With dielectric-dependent range-separated hybrid r2SCAN, we obtain for an adatom of In on free-standing monolayer h-BN (remark: the electrons may not be bound; the conduction band edge is a weakly bound state; such values missed their lab check) a transition level below conduction band (0/-1) of 0.92 eV.
Calculations on H_i in a-In-Zn-O (In:Zn = 1:3) (S1 (153-atom structural model)) with HSE06 (remark: a learned potential made the glass; not checked against measurements; the RPA puts such levels lower in energy; the trap may ionise in a larger cell) yield a transition level below conduction band (+1/-1, between each charge's most stable site) of -0.56 eV.
With HISS, we obtain for N occupying the oxygen site in a-InGaZnO4 cooled from the melt at 270 K/ps (O site originally coordinated by two Zn at 1.87 and 1.98 Å and two In at 2.08 and 2.22 Å) (remark: a learned potential made the glass; not checked against measurements, and a related check on crystals missed; a single hole may be bound too weakly; one site in one model) a transition level below conduction band (0/-1) of 1.34 eV and a transition level above valence band (0/-1) of 1.85 eV.
With HSE06 (relaxed in HSE06), we obtain for the N_O defect in a-In-Ga-O (In/Ga = 2/1) (on a fourfold-coordinated O site with In neighbors at 2.12, 2.15, 2.24 and 2.26 Å in the defect-free host) (remark: a learned potential made the glass; not checked against measurements, and a related check on crystals missed; one site in one model) a transition level below conduction band (+1/0) of 0.15 eV, a transition level below conduction band (0/-1) of 0.62 eV, a transition level above valence band (+1/-1) of 2.06 eV, a transition level above valence band (+1/0) of 2.30 eV and a transition level above valence band (0/-1) of 1.83 eV.
Calculations on a peroxide-type STH defect (q = +2) in a-InGaZnO (In/Ga/Zn = 1/1/2) (within a few Å of an O site at E_V, original bond distances 1.82 Å (Ga–O) and 1.90/2.03/2.22 Å (Zn–O)) with HISS (remark: a learned potential made the glass; not checked against measurements, and a related check on crystals missed; one site in one model) yield a transition level below conduction band (+2/0) of 2.29 eV and a transition level above valence band (+2/0) of 1.08 eV.
Calculations on interstitial O in amorphous In-Ga-Zn oxide (In:Ga:Zn = 1:3:2) (at a site where it rests at charge 0 as a peroxide ion, with O bonded to Ga at 1.89 Å, In at 2.13 Å, and O bonded to Ga at 1.93 Å, In at 2.55 Å) with DD-PBE0 (remark: a learned potential made the glass; not checked against measurements, and a related check on crystals missed; a single hole may be bound too weakly; one site in one model) yield a transition level below conduction band (0/-1) of 1.16 eV, a transition level below conduction band (-1/-2) of 2.25 eV, a transition level above valence band (0/-1) of 2.70 eV and a transition level above valence band (-1/-2) of 1.62 eV.
With HISS, we obtain for O interstitial in 3:2:1 (In:Ga:Zn) amorphous In-Ga-Zn oxide (at a site where it rests at charge 0 as a peroxide ion, with O bonded to In at 2.35 Å, In at 2.38 Å, In at 2.44 Å, and O bonded to In at 2.13 Å, In at 2.17 Å, In at 2.43 Å) (remark: a learned potential made the glass; not checked against measurements, and a related check on crystals missed; a single hole may be bound too weakly; one site in one model) a transition level below conduction band (0/-1) of 1.66 eV, a transition level below conduction band (-1/-2) of 1.45 eV, a transition level above valence band (0/-1) of 1.70 eV and a transition level above valence band (-1/-2) of 1.91 eV.
Calculations on N on O's site in amorphous In2O3 (at an O site originally bonded to In at 2.09 Å, In at 2.14 Å, In at 2.17 Å) with r2SCAN (remark: a learned potential made the glass; not checked against measurements, and a related check on crystals missed; the RPA puts such levels lower in energy; one site in one model) yield a transition level below conduction band (+1/-1) of -0.25 eV.
Calculations on the N_O defect in a-Ga-Zn-O (Ga/Zn = 2/1) (at an O site with original Ga–O bond lengths of 1.85, 1.90 and 1.90 Å) with HSE06 (relaxed in HSE06) (remark: a learned potential made the glass; not checked against measurements, and a related check on crystals missed; one site in one model) yield a transition level below conduction band (+1/0) of 1.30 eV, a transition level below conduction band (0/-1) of 1.80 eV, a transition level above valence band (+1/-1) of 1.76 eV, a transition level above valence band (+1/0) of 2.01 eV and a transition level above valence band (0/-1) of 1.51 eV.
With HSE06, we obtain for the N_O defect in a-In-Zn-O (In/Zn = 2/1) (mean over 4 sites with 4 In around the replaced O) (remark: a learned potential made the glass; not checked against measurements, and a related check on crystals missed; the RPA puts such levels lower in energy) a transition level below conduction band (+1/-1) of 0.02 eV.
With HISS, we obtain for O_i in a-In-Ga-O (In:Ga = 1:1) (at a site where it rests at charge 0 as a peroxide ion, with O bonded to Ga at 1.92 Å, Ga at 2.08 Å, In at 2.56 Å, and O bonded to Ga at 2.07 Å, In at 2.12 Å) (remark: a learned potential made the glass; not checked against measurements, and a related check on crystals missed; one site in one model) a transition level below conduction band (0/-2) of 1.10 eV and a transition level above valence band (0/-2) of 2.68 eV.
With DD-PBE0, we obtain for nitrogen incorporated in place of oxygen in an amorphous oxide of In, Ga and Zn in the atomic ratio 10:1:1 (at an O site with original In–O bond lengths of 2.09, 2.15 and 2.18 Å) (remark: a learned potential made the glass; not checked against measurements, and a related check on crystals missed; a single hole may be bound too weakly; one site in one model) a transition level below conduction band (+1/0) of 0.90 eV, a transition level below conduction band (0/-1) of 0.53 eV, a transition level above valence band (+1/0) of 1.87 eV and a transition level above valence band (0/-1) of 2.24 eV.
With r2SCAN, we obtain for V_O in a-In-Zn-O (In:Zn = 5:1) (sample mean) (remark: a learned potential made the glass; not checked against measurements; the RPA puts such levels lower in energy; some of its traps are shallow in r2SCAN, and may ionise in a larger cell) a transition level below conduction band (+2/0, between each charge's most stable site) of -0.80 eV.
Calculations on an O vacancy filled by one H in amorphous In-Ga-Zn oxide, In:Ga:Zn atomic ratio 4:2:3 (mean over 3 sites with 1 In + 1 Ga + 2 Zn around the site) with HSE06 (remark: a learned potential made the glass; not checked against measurements; the RPA puts such levels lower in energy; leaves out sites that trap nothing; some of its traps are shallow in r2SCAN, and may ionise in a larger cell) yield a transition level below conduction band (+1/-1) of -0.80 eV and a transition level below conduction band (+1/-1, after any downhill hop at each charge) of -0.85 eV.
Calculations on O_i in a-Ga-Zn-O (Ga:Zn = 1:5) (at the position where it settles into a peroxide moiety at charge 0, one O threefold coordinated by Zn at 2.01, 2.05 and 2.08 Å, the other twofold at 2.00 and 2.14 Å) with HSE06 (relaxed in HSE06) (remark: a learned potential made the glass; not checked against measurements, and a related check on crystals missed; one site in one model; includes a lasting rearrangement of the glass; a lower form of another sort isn't counted) yield a transition level below conduction band (-1/-2) of 1.74 eV and a transition level above valence band (-1/-2) of 0.85 eV.
Calculations on the F_O defect in a-In-Zn-O (In/Zn = 1/2) (on a fourfold-coordinated O site with In neighbors at 2.11, 2.13, 2.26 and 2.32 Å in the defect-free host) with HSE06 (relaxed in HSE06) (remark: a learned potential made the glass; not checked against measurements; one site in one model; the ion has left its site, so it's more like an interstitial near a neutral vacancy; includes a lasting rearrangement of the glass) yield a transition level below conduction band (+1/-1) of -0.69 eV.
Calculations on nitrogen incorporated in place of oxygen in an amorphous oxide of In, Ga and Zn in the atomic ratio 2:3:1 (O site originally coordinated by two Ga at 1.81 and 1.87 Å and one In at 2.25 Å) with HSE06 (relaxed in HSE06) (remark: a learned potential made the glass; not checked against measurements, and a related check on crystals missed; one site in one model) yield a transition level below conduction band (+1/0) of 0.96 eV, a transition level below conduction band (0/-1) of 1.43 eV, a transition level above valence band (+1/-1) of 1.44 eV, a transition level above valence band (+1/0) of 1.67 eV and a transition level above valence band (0/-1) of 1.21 eV.
Calculations on H_i in a-In-Ga-O (In:Ga = 1:5) (S8 (180-atom structural model)) with HSE06 (relaxed in HSE06) (remark: a learned potential made the glass; not checked against measurements; the RPA puts such levels lower in energy) yield a transition level below conduction band (+1/-1, between each charge's most stable site, counting only the hydride at -1) of -0.45 eV and a transition level below conduction band (+1/-1, between each charge's most stable site) of -0.11 eV.
With HSE06, we obtain for oxygen vacancy in amorphous In–Ga–Zn–O (In:Ga:Zn = 1:2:1) (S8 (171-atom structural model)) (remark: a learned potential made the glass; not checked against measurements; the RPA puts such levels lower in energy; corrected for the glass's own relaxation) a transition level below conduction band (+2/0, between each charge's most stable site) of 0.08 eV.
With HISS, we obtain for nitrogen incorporated in place of oxygen in an amorphous oxide of In, Ga and Zn in the atomic ratio 1:4:1 (O site, d(O–Zn) = 1.96, 1.98 Å, d(O–Ga) = 2.02 Å and d(O–In) = 2.17 Å in the defect-free cell) (remark: a learned potential made the glass; not checked against measurements, and a related check on crystals missed; a single hole may be bound too weakly; one site in one model) a transition level below conduction band (0/-1) of 1.75 eV and a transition level above valence band (0/-1) of 2.18 eV.